Computed values

With LC-ωPBE, we obtain for phosphorus trifluoride (PF3) [Ama2] (ε_biax = +1.5% in the (100) plane) a calculated energy gap of 13.16 eV.
With HSE06, we obtain for Mg2Cd2ZnTe5 [R3m] a calculated energy gap of 0.00 eV.
Calculations on MgBi2O4 [C2/m] (at 6 GPa) with optB88-vdW yield a calculated energy gap of 1.78 eV.
With HSE03, we obtain for L12 triiron aluminide a calculated energy gap of 0.00 eV. As measured, Fe3Al (Fm-3m) has a band gap of 0 eV (metallic, no gap).
With HSE06, we obtain for VMo2TaSe8 [P3m1] (+1.5% uniaxial strain along [11-20]) a calculated energy gap of 0.00 eV.
Calculations on Cd6SSe2Te3 [Pm] with PBEsol yield a calculated energy gap of 0.37 eV.
With HSE06, we obtain for RuTiBr6 [P-31m] (ε_biax = +1% in the (0001) plane) a calculated energy gap of 1.43 eV.
Calculations on PbBa2Te3 [P-3m1] (ε_biax = +2% in the (0001) plane) with HLE16 yield a calculated energy gap of 2.30 eV.
With B3PW91, we obtain for GaAl4As5 [I-4m2] (+1% uniaxial strain along [110]) a calculated energy gap of 2.44 eV.
Calculations on Ti2TaMoCu2 [P4mm] with HSE06 yield a calculated energy gap of 0.00 eV.
Calculations on AlMoNb2 [P4_2/mmc] with HSE06 yield a calculated energy gap of 0.00 eV.
Calculations on MnNa2F6 [P-31m] with HSE06 yield a calculated energy gap of 5.30 eV.
Calculations on SrO6Br2 [C2/c] with PBE0 yield a calculated energy gap of 6.77 eV.
Calculations on ordered AlP0.125As0.625Sb0.25 [R3m] (ε_biax = +1% in the (11-20) plane) with r2SCANh yield a calculated energy gap of 1.15 eV.
With r2SCAN, we obtain for K2TlNbO4 [I-42m] a calculated energy gap of 4.14 eV.
Calculations on YbLiSe2 [R-3m] with r2SCAN (remark: 4f levels left out) yield a calculated energy gap of 2.10 eV.
With HSE06, we obtain for In8P2As4BiSb [I-42m] a calculated energy gap of 0.00 eV.
Calculations on Ag2P2S7 [C2/m] with TPSS yield a calculated energy gap of 0.00 eV.
Calculations on RbMgCuTe2 [I-4m2] (+2% uniaxial strain along [110]) with SCAN yield a calculated energy gap of 1.91 eV.
With r2SCAN, we obtain for NiPd6Co2 [Fmmm] (ε_biax = -0.75% in the (001) plane) a calculated energy gap of 0.00 eV.
Calculations on monoclinic benzene (C6H6) [P21/c] (+1.5% biaxial strain in the (001) plane) with HSE06+D3 yield a calculated energy gap of 5.37 eV.
With HSE06, we obtain for Ir7Ni2CoFe2 [Cmm2] a calculated energy gap of 0.00 eV.
With evGW0@r2SCAN, we obtain for ordered Al0.5Ga0.5N [R-3m] a calculated energy gap of 3.97 eV.
Calculations on Al3GaBP5 [Cm] (+2% uniaxial strain along [001], other dimensions held) with HSE06 yield a calculated energy gap of 1.83 eV.